LDA run on orthorhombic Hf4Mn3Ir (space group Pmmm, #47) finished: net spin moment = 0.09 Bohr magnetons per atom
MS-B86bl run on tetragonal MnNiP (space group P4/nmm, #129) finished: net spin moment = 1.19 Bohr magnetons per atom
r2SCAN run on RbIrPoO6 (space group P312), (11-20) surface, 5.5 Å film (remark: doubtful) finished: net spin moment = 0.00 Bohr magnetons per atom
r2SCAN run on zircon-type dysprosium arsenate finished: net spin moment = 0.83 Bohr magnetons per atom
mBEEF run on Ir2CoAl (space group P3m1), (11-20) surface, 8.1 Å film finished: net spin moment = 0.41 Bohr magnetons per atom
PBEsol run on rhombohedral AgMnSe2 (space group R3m, #160), (11-20)-oriented surface, thickness t = 3.7 Å (remark: not the ground state) finished: net spin moment = 0.98 Bohr magnetons per atom
r2SCAN run on tetragonal Nb8Co (space group I4/mmm, #139), (100)-oriented surface, thickness t = 4.8 Å finished: net spin moment = 0.26 Bohr magnetons per atom
r2SCAN run on trigonal UCu2P2 (space group P-3m1, #164) finished: net spin moment = 0.40 Bohr magnetons per atom
HSE06 run on Eu2PBr (space group R-3m), (11-20) surface, 6.3 Å film finished: net spin moment = 3.50 Bohr magnetons per atom
PBEsol run on tetragonal MnFe3 (space group P4/mmm, #123) finished: net spin moment = 1.79 Bohr magnetons per atom
PBEsol run on Fe4ZnGa (space group C2/m), (010) surface, 4.0 Å film finished: net spin moment = 1.60 Bohr magnetons per atom
r2SCAN run on GdPtSi, thin (110)-oriented layer, with a thickness of about 7 Å finished: net spin moment = 2.44 Bohr magnetons per atom
rVV10 run on orthorhombic VSe5 (space group Cmcm, #63), nanosheet, number of layers: 2 finished: net spin moment = 0.16 Bohr magnetons per atom
HSE06 run on tetragonal Cu4MnTe4 (space group I-42m, #121), (001)-oriented surface, thickness t = 11.8 Å finished: net spin moment = 0.36 Bohr magnetons per atom
PBEsol run on EuCrO3, thin (001)-oriented layer, ≈8 Å thick, O → S substitution at the outermost O sites finished: net spin moment = 1.80 Bohr magnetons per atom
PBEsol run on GdAlO3 perovskite (space group Pnma), (100) surface, 8.0 Å film finished: net spin moment = 1.40 Bohr magnetons per atom
r2SCAN run on Sr2CoReO6 (space group P21/c), (010) surface, 5.5 Å film (remark: not the ground state) finished: net spin moment = 0.40 Bohr magnetons per atom
TASK run on Mo4CoGaS8 (space group F-43m) finished: net spin moment = 0.14 Bohr magnetons per atom
HSE06 run on monoclinic MnPtSe2S2 (space group P2/m, #10) (remark: not the ground state) finished: net spin moment = 0.50 Bohr magnetons per atom
HSE03 run on orthorhombic Cs2Rh2NiS4 (space group Fmmm, #69), (110)-oriented surface, thickness t = 5.1 Å finished: net spin moment = 0.22 Bohr magnetons per atom
LDA run on monoclinic Cr2AgS4 (space group C2/m, #12), (001)-oriented surface, thickness t = 15.8 Å finished: net spin moment = 0.70 Bohr magnetons per atom
WC run on tetragonal FeNi5P (space group P4/mmm, #123) finished: net spin moment = 0.68 Bohr magnetons per atom
HLE17 run on RhPt4, (110) film, about 9 Å thick ({210} on the underlying cubic axes), with Co for the outermost Pt finished: net spin moment = 0.89 Bohr magnetons per atom
r2SCAN run on rhombohedral Ti3CrN4 (space group R-3m, #166), (11-20)-oriented surface, thickness t = 7.4 Å finished: net spin moment = 0.43 Bohr magnetons per atom
LDA run on Cr2MoAu12 (space group I4/m) finished: net spin moment = 0.52 Bohr magnetons per atom
SOGGA run on tetragonal Mn2AgAuCu2Al2 (space group P-4m2, #115) finished: net spin moment = 0.91 Bohr magnetons per atom
r2SCAN run on MoFePtNi, thin (100)-oriented layer, with a thickness of about 7 Å (remark: doubtful) finished: net spin moment = 0.60 Bohr magnetons per atom
PBEsol run on orthorhombic Co2IrCu2Al3 (space group Pmm2, #25) finished: net spin moment = 0.11 Bohr magnetons per atom
PBEsol run on orthorhombic Ti2Cu3Al (space group Cmmm, #65), (100)-oriented surface, thickness t = 8.3 Å finished: net spin moment = 0.27 Bohr magnetons per atom
PBEsol run on hexagonal CrAl3 (space group P63/mmc, #194), (0001)-oriented surface, thickness t = 9.1 Å finished: net spin moment = 0.44 Bohr magnetons per atom
r2SCAN run on monoclinic Co4Ni2Pt3Cu (space group Cm, #8) finished: net spin moment = 1.05 Bohr magnetons per atom
WC run on MnCo2Zn (space group Fm-3m) finished: net spin moment = 0.82 Bohr magnetons per atom